Calculated properties

At the HISS level, cubic Cr4CoRh [#216] (1/1 superlattice) shows a calculated band gap E_g of 0.00 eV.
According to HSE06 hybrid DFT, PdSn [Pnma] has a calculated band gap E_g of 0.00 eV. As measured, PdSn (Pnma) has a band gap of 0 eV (B31, a metal, no gap).
According to HSE06 hybrid DFT, monoclinic HfLi2Ag2Hg [#8] has a calculated band gap E_g of 0.00 eV.
At the r²SCAN+D3(BJ) level, monoclinic ZrTaNbMoS8 [#6] (2/2 superlattice) shows a calculated band gap E_g of 0.00 eV.
According to DFT (PBEsol), trigonal BaInSnH [#156] has a calculated band gap E_g of 0.40 eV.
According to HSE06 hybrid DFT, cubic BaScN3 [#221] has a calculated band gap E_g of 0.00 eV.
According to r2SCAN meta-GGA, tetragonal Ti2Ge [#140] has a calculated band gap E_g of 0.00 eV.
According to LAK, tetragonal zirconium germanate [#88] has a calculated band gap E_g of 4.58 eV.